compound & symmetry & case & method & result \\
\hline
rhombohedral NaBi2TaO6 & R3, No. 146 & W_Ta center, 1 in 4 & BEEF-vdW & total spin magnetic moment of the cell 0.998 μB; maximum atom-resolved spin moment 0.611 μB \\
τ-MnAl & P4/mmm & Pd substituting for Al, 1 in 16 & r2SCAN & length of lattice vector a 2.719 Å; c-axis length 3.672 Å; average nearest-neighbor distance at the 12-coordinate dopant site 2.688 Å; atomic volume change ΔΩ/Ω_0 1.266 % \\
triclinic AgGa2S3I & P1, No. 1 & V_I^0 center, 35-atom cell & HISS & calculated maximum gap around the Fermi energy 1.517 eV; calculated occupied-unoccupied gap 1.280 eV; total spin magnetic moment of the cell 1 μB; maximum atom-resolved spin moment 0.209 μB \\
tetragonal NbW5Ga2 & P-4m2, No. 115 & - & r2SCAN & formation enthalpy -0.03 eV/atom \\